{"compound": "cubic CuFe3O6", "space_group": "#206", "method": "r2SCAN+U", "bulk modulus [GPa]": 196}
{"compound": "tetragonal manganese orthosilicate", "space_group": "#122", "method": "r2SCAN", "total magnetic moment per atom [Bohr magnetons per atom]": 0.00}
{"compound": "Bi2SbSe5", "space_group": "P-3m1", "method": "r2SCAN+rVV10", "calculated band gap E_g [eV]": 0.00}
{"compound": "trigonal Ti3Nb2Sb", "space_group": "#147", "method": "r2SCAN", "ΔE_f [eV atom⁻¹]": -0.28}
{"compound": "tetragonal CuInO", "space_group": "#129", "method": "r2SCAN", "density [g/cm^3]": 8.19, "formation energy ΔE_cp relative to the most competing phases [meV per atom]": 260, "atomization energy per atom [eV atom⁻¹]": 3.83}
{"compound": "tetragonal Si3O4N2H2", "space_group": "#121", "method": "r2SCAN+rVV10", "density [g/cm^3]": 1.85, "formation energy ΔE_cp relative to the most competing phases [meV per atom]": 29, "atomization energy per atom [eV atom⁻¹]": 5.66}
{"compound": "monoclinic ScAl3O6", "space_group": "#15", "method": "r2SCAN", "ΔE_f [eV atom⁻¹]": -3.41}
{"compound": "orthorhombic KCrVOS2", "space_group": "#74", "method": "r2SCAN", "maximum atomic magnetic moment μ_max [μ_B]": 2.23, "magnetic polarization J [T]": 0.00, "energy of the lowest non-ferromagnetic order relative to the ferromagnetic state [meV per magnetic atom]": -211}